{"formula": "MoOF₂(a) → MoOF(a) + F(a) on the Mo(321) facet", "xc": "r2SCAN+rVV10//rev-vdW-DF2", "remark": "the same calculation in rev-vdW-DF2 missed its lab check; no saddle was found on the path", "energy of the proposed path's top above the adsorbed reactant [eV]": 0.14}